First-principles data

ωB97M-V/SMD//B3LYP-D4 with no outer waters gives [Sc(HSO₄)(H₂O)₆]2+ (solvent: water) (capped octahedral, singlet, ligand bound by 1 sulfuryl O, protonated at sulfuryl O; ligand, in any protonation state: sulfate) a Sc partial atomic charge (IAO) of 1.50 e, an intrinsic atomic orbital charge on the hydrogen sulfate ligand of -0.69 e, a ⟨q_IAO⟩ of the H₂O ligands of 0.20 e and an IAO charge on the most positive H of 0.446 e.